* Al$_{4}$As$_{5}$Ga(1 0 0) (space group I$\bar{4}$m2), 4.0 Å film: LDA (remark: doubtful: it includes the strain energy of another functional's geometry) surface energy 0.74 J/m^2
* InMg$_{3}$Zn$_{2}$(1 1 0) (space group P4/mmm), 4.6 Å film: r²SCAN+SOC (remark: doubtful: it includes the strain energy of another functional's geometry) surface energy 0.72 J/m^2
* EuHg$_{3}$ (space group P6$_{3}$/mmc): PBEsol (remark: not the ground state; without LO-TO splitting) ω$_{max}$(Γ) 111 cm-1
* Ti2Cu3Si (space group P63/mmc), (10-10) surface, 4.2 Å film: r2SCAN total magnetic moment per atom 0.62 Bohr magnetons per atom
* C$_{4}$O$_{3}$Zr$_{8}$ (space group C2/m): PBEsol near-Fermi-level density of states (DOS, window half-width ≈ 0.4 eV) 0.344 states/eV per atom
* BSc$_{6}$Se$_{5}$ (space group C2/m), S at the Se position (SSe) (site 3 of 3), 1 in 15: HSE06 substitution energy -0.36 eV
* C15 Ir$_{2}$Yb, Ca at the Yb position (CaYb), 1 in 8: r2SCAN substitution energy 0.73 eV
* BaSe$_{4}$TiZn(1 0 0) (space group P4/nbm), 16.3 Å film: HISS (remark: doubtful: it includes the strain energy of another functional's geometry) surface energy 0.20 J/m^2
* AsIn$_{6}$P$_{4}$Sb (space group Pm): PET-OMat-S (machine-learned potential) E$_{f}$ -0.19 eV/atom
* In$_{7}$P$_{2}$Sb$_{5}$ (space group P1), S at the Sb position (SSb) (site 5 of 5), 1 in 10: r²SCAN+D3(BJ)+SOC (remark: doubtful: it includes the strain energy of another functional's geometry) substitution energy -0.30 eV
* BaBiLi(11$\bar{2}$0) (space group P6$_{3}$/mmc), 5.0 Å film: mBEEF VBM depth below vacuum 2.93 eV
* Al$_{7}$Ba$_{2}$Ge (space group P$\bar{4}$m2), neutral Ge vacancy (VGe), 40-atom cell: r2SCAN near-Fermi-level density of states (DOS, window half-width ≈ 0.4 eV) 0.277 states/eV per atom